Crystal, Space group, Theory, Magnetic anisotropy field [T]
NiFe5, Cmmm, r2SCAN+SOC, 0.17